DFT results

- antiparallel SnSe2 homobilayer with the stacking sequence AbC CbA, at +2% biaxial strain, sites lettered from the bottom, anions in capitals: optB86b-vdW (remark: not checked against measurements; sensitive to the choice of valence shells) E − E(AbC AcB) 124.96 meV per unit cell, perpendicular distance between facing atomic planes of neighbouring layers 3.814 Å
- anti-aligned ZrSe2 bilayer with a lateral offset midway between those of AbC AcB and AbC BaC stacking, at -4% biaxial strain, sites lettered from the bottom, anions in capitals: optB86b-vdW (remark: not checked against measurements; rough, as the gap is nearly or fully closed; sensitive to the choice of valence shells) E − E(AbC AcB) 11.98 meV per unit cell, perpendicular distance between facing atomic planes of neighbouring layers 3.135 Å
- an antiparallel bilayer of HfS2 in AbC CbA stacking, at -2% biaxial strain, sites lettered from the bottom, anions in capitals: LDA (remark: not checked against measurements) E − E(AbC AcB) 48.84 meV per unit cell, perpendicular distance between facing atomic planes of neighbouring layers 3.343 Å
- antiparallel SnS2 homobilayer with the stacking sequence AbC CbA, at -2% biaxial strain, sites lettered from the bottom, anions in capitals: rev-vdW-DF2 (remark: not checked against measurements; sensitive to the choice of valence shells) E − E(AbC AcB) 74.08 meV per unit cell, perpendicular distance between facing atomic planes of neighbouring layers 3.674 Å
- an antiparallel bilayer of PtSe2 on SnS2 midway between AbC AcB and AbC BaC stacking, sites lettered from the bottom, anions in capitals, strained to a common lattice: optB86b-vdW (remark: not checked against measurements; sensitive to the choice of valence shells) E − E(AbC AcB) 23.97 meV per unit cell, perpendicular distance between facing atomic planes of neighbouring layers 3.075 Å
- antiparallel HfSe2 homobilayer with the stacking sequence AbC CbA, at +2% biaxial strain, sites lettered from the bottom, anions in capitals: optB86b-vdW (remark: not checked against measurements; sensitive to the choice of valence shells) E − E(AbC AcB) 69.34 meV per unit cell, perpendicular distance between facing atomic planes of neighbouring layers 3.643 Å
- antiparallel PtS2 homobilayer with the stacking sequence AbC CbA, at -2% biaxial strain, sites lettered from the bottom, anions in capitals: rev-vdW-DF2 (remark: not checked against measurements; sensitive to the choice of valence shells) E − E(AbC AcB) 93.77 meV per unit cell, perpendicular distance between facing atomic planes of neighbouring layers 3.665 Å
- an antiparallel bilayer of HfSe2 on ZrSe2 midway between AbC AcB and AbC BaC stacking, sites lettered from the bottom, anions in capitals, strained to a common lattice: HSE06-D3(BJ) on r2SCAN+rVV10 geometries (remark: not checked against measurements; sensitive to the layer spacing, which this method didn't relax) E − E(AbC AcB) 22.98 meV per unit cell
- antiparallel bilayer of PtSe2 on HfSe2 midway between AbC AcB and AbC BaC stacking, sites lettered from the bottom, anions in capitals, strained to a common lattice: r2SCAN+rVV10 (remark: not checked against measurements) E − E(AbC AcB) 23.30 meV per unit cell, perpendicular distance between facing atomic planes of neighbouring layers 3.245 Å, electrostatic potential of the top vacuum region relative to the bottom one -53.4 mV
- an antiparallel bilayer of SnSe2 on HfSe2 in AbC BaC stacking, sites lettered from the bottom, anions in capitals, strained to a common lattice: LDA (remark: not checked against measurements) E − E(AbC AcB) 17.42 meV per unit cell, perpendicular distance between facing atomic planes of neighbouring layers 2.982 Å, electrostatic potential of the top vacuum region relative to the bottom one -83.4 mV, rigid-layer shear (C) mode frequency 11.0 cm-1, rigid-layer breathing mode frequency 28.2 cm-1
- antiparallel bilayer of HfS2 on ZrS2 midway between AbC AcB and AbC BaC stacking, sites lettered from the bottom, anions in capitals, strained to a common lattice: r2SCAN+rVV10 (remark: not checked against measurements) E − E(AbC AcB) 12.78 meV per unit cell, perpendicular distance between facing atomic planes of neighbouring layers 3.163 Å, electrostatic potential of the top vacuum region relative to the bottom one 19.2 mV